Computed values

Within SG4, the (001) facet of Pt₃Ti₂ (Cmcm, No. 63) (9.2 Å film) is found to have a mean density of states in a window of roughly ±0.2 eV centred on E_F of 0.680 states/eV per atom.